Computed values

Compound, Space group, System, Functional, Remark, Result, expt.
Li3Zr2Ir4Te12, P-3m1, -, r2SCAN+D4, -, bulk modulus B 50 GPa, -
CrY8Sr3F32, No. 8, -, r2SCAN0, -, E_hull (compound itself excluded from the hull) 56 meV per atom, -
PdRe2Ta5, No. 123, -, DFT-r2SCAN, -, net magnetic moment μ 0.00 μ_B/atom, -
Ti2CrFeLa2Ba2O12, No. 6, -, DFT-r2SCAN, -, volume per atom 12.3 A^3/atom, -
Sc2HgSe4, No. 227, -, DFT-r2SCAN, -, formation energy from the elements -1.48 eV/atom, -
Mg3TeSe2, No. 63, -, r2SCAN+rVV10, -, bulk modulus B 61 GPa, -
RaSiSe3, Pnma, (100) surface, DFT-r2SCAN, -, surface energy σ 0.36 J m⁻², -
Au5Ca6Sb, No. 71, -, DFT-r2SCAN, -, bulk modulus B 52 GPa, -
ZnZr5Ge3, No. 193, -, DFT-r2SCAN, -, rigidity modulus 73 GPa; modulus of elasticity in tension 185 GPa, -
Ta2HgS4, No. 155, -, r2SCAN+rVV10, -, volume per atom 21.0 A^3/atom, -
Pd6TaHf(10-10) surface, No. 194, -, DFT-r2SCAN, -, surface energy σ 1.91 J m⁻², -
Sr2P7I, No. 198, -, DFT-r2SCAN, -, rigidity modulus 11 GPa; modulus of elasticity in tension 29 GPa, -
Ca5N3, No. 12, -, r2SCAN+rVV10, the magnetic order is undecided, net magnetic moment μ 0.04 μ_B/atom, -
Sn3Pt2Co(21-30) surface, No. 194, -, DFT-r2SCAN, -, work function Φ 4.59 eV, -
Ga3Pt9Er2(110) surface, No. 63, -, DFT-r2SCAN, -, adsorption energy E_ads of O at the r2SCAN level 0.15 eV; CO adsorption energy (r2SCAN) -1.73 eV; r2SCAN adsorption energy of O relative to that of CO 1.88 eV, -
Tl2SiF6, No. 166, -, DFT-r2SCAN, -, volume per atom 16.0 A^3/atom, -
RhFe(001) surface, No. 129, -, DFT-r2SCAN, -, surface energy σ 1.87 J m⁻², -
Cs2C14Te3, No. 2, -, r2SCAN+rVV10, -, rigidity modulus 38 GPa; modulus of elasticity in tension 93 GPa, -
Sr7Pb2Nb2N6, C2, -, DFT-r2SCAN, -, volume per atom 23.7 A^3/atom, -
YTiSi, P4/nmm, -, DFT-r2SCAN, -, D_calc 4.41 g/cm³; E_hull (compound itself excluded from the hull) -36 meV per atom; cohesive energy per atom 5.23 eV/atom; density of states at the Fermi level 0.40 per eV per atom, -
SnS2, Fd-3m, -, r2SCAN+rVV10, -, net magnetic moment μ 0.00 μ_B/atom, -
Zn9O8F2, No. 115, -, DD-RSH-CAM with spin-orbit coupling, -, calculated bandgap energy 4.21 eV, -
GeSi3C4, No. 186, -, DD-RSH-CAM with spin-orbit coupling, -, calculated bandgap energy 3.29 eV, -
Fe4Sr2GeAs3, No. 31, -, DFT-r2SCAN, -, volume per atom 19.9 A^3/atom, -
AlNiPt2, No. 123, -, DFT-r2SCAN, -, volume per atom 13.5 A^3/atom, -
BiIr3Sc2, No. 129, -, DFT-r2SCAN, -, bulk modulus B 51 GPa, -
Ta15C13, Immm, (001) surface, DFT-PBEsol, -, work function Φ 3.42 eV, -
MgB2O4, I-4, -, DFT-HSE06, -, formation energy from the elements -2.62 eV/atom, -
Li5CoN3, C2221, "neutral N vacancy, N-rich", DFT-r2SCAN, -, energy of formation 0.79 eV, -
Sn2OI2, No. 12, -, HSE06+D3, -, formation energy from the elements -0.82 eV/atom, -
SrO, P63/mmc, -, DFT-HSE06, -, calculated direct band gap 4.83 eV, "SrO (NaCl type, Fm-3m): smallest direct gap = 5.79 eV (single crystal, 2 K, direct gap at X point)"
rock-salt MgSe, Fm-3m, -, DFT-r2SCAN, -, volume per atom 20.5 A^3/atom, -